Simulation summary

Calculations on BaScSn (No. 129) with HSE06 yield a lowest optical-branch frequency at the BZ center (negative for an imaginary mode) of 71.11 1/cm. With PET-OMAD-S (machine-learned potential), we obtain for CdPbSn₂S₃Se (No. 6) (in the unit cell of PbGeSn₂S₃Se) a lowest optical-branch frequency at the BZ center (negative for an imaginary mode) of 43.48 1/cm. Calculations on Y₂Sc₂AlN₅ (No. 160) (uniaxial [11̄00] strain of +1%) with r2SCAN yield a lowest optical-branch frequency at the BZ center (negative for an imaginary mode) of 102.2 1/cm. Calculations on NbPtIn (No. 216) with PBEsol yield a lowest optical-branch frequency at the BZ center (negative for an imaginary mode) of 180.4 1/cm. Calculations on Zn₅NiO₆ (No. 12) ([100]–[010] shear strain: +3%) with PET-OMat-S (machine-learned potential) yield a lowest optical-branch frequency at the BZ center (negative for an imaginary mode) of 120.5 1/cm. With PET-OMat-S (machine-learned potential), we obtain for InAl₃Sb₂P₂ (No. 156) a lowest optical-branch frequency at the BZ center (negative for an imaginary mode) of 37.15 1/cm. Calculations on BaCaNi (No. 11) with HISS yield a lowest optical-branch frequency at the BZ center (negative for an imaginary mode) of 49.98 1/cm. Calculations on MgHg2Cd2S5 (Imm2) with r2SCAN yield a lowest optical-branch frequency at the BZ center (negative for an imaginary mode) of 20.56 1/cm. Calculations on VNb₂ (No. 139) with LDA yield a lowest optical-branch frequency at the BZ center (negative for an imaginary mode) of 173.6 1/cm. With PET-OMat-S (machine-learned potential), we obtain for GaSb₂BP₄ (No. 6) a lowest optical-branch frequency at the BZ center (negative for an imaginary mode) of 57.26 1/cm. With PBEsol, we obtain for InAl₃As₄ (No. 38) a lowest optical-branch frequency at the BZ center (negative for an imaginary mode) of 47.72 1/cm, an orientation-averaged phonon thermal conductivity at 300 K of 22.72 W m⁻¹ K⁻¹ and a Tr(κL)/3 at 300 K with zero isotopic mass variance of 22.74 W m⁻¹ K⁻¹. Calculations on Cd₂HgS₂Te (No. 156) with r2SCAN yield a lowest optical-branch frequency at the BZ center (negative for an imaginary mode) of 20.02 1/cm. With PBEsol, we obtain for Sc₂IrSn (No. 123) a lowest optical-branch frequency at the BZ center (negative for an imaginary mode) of 72.74 1/cm, an e-ph resistivity at 300 K (I ∥ ab) of 31.53 micro-ohm cm, a c-axis electron-phonon resistivity at 300 K of 21.75 micro-ohm cm, an EPC constant λ of 0.325 and an electronic MFP λe (T = 300 K) of 6.365 nm. Calculations on antifluorite K2O (Fm-3m) with PBEsol yield a lowest optical-branch frequency at the BZ center (negative for an imaginary mode) of 155.7 1/cm, an orientation-averaged phonon thermal conductivity at 300 K of 3.496 W m⁻¹ K⁻¹ and a Tr(κL)/3 at 300 K with zero isotopic mass variance of 3.508 W m⁻¹ K⁻¹. Calculations on Pd₂ZnAl (No. 123) with PBEsol yield a lowest optical-branch frequency at the BZ center (negative for an imaginary mode) of 108.0 1/cm. With rVV10, we obtain for ZrTiTe4 (C2/m) a lowest optical-branch frequency at the BZ center (negative for an imaginary mode) of 46.93 1/cm.